{"compound": "In2AlGaSe4", "space_group": "P1", "method": "r2SCAN0", "E_mix (ref. InAlSe2 and InGaSe2, both P-1) [meV per atom]": 1.339}